Simulation summary

formula	system	method	remark	r_min(Zn-Zn) within the cluster [angstrom]	distance to the nearest surface O atom [angstrom]	overall charge state of the cluster from Bader charge analysis [e]	net Hirshfeld spin moment of the cluster [Bohr magnetons]	cluster/support interaction energy with the isolated cluster kept at its adsorbed geometry (positive for attraction) [eV]
Zn_5 on TiN(111):O, with O in all sites of the next N layer	lowest-energy 2D structure, lying flat	r²SCAN+rVV10	an idealized termination	2.46	2.08	1.72	0.0	4.59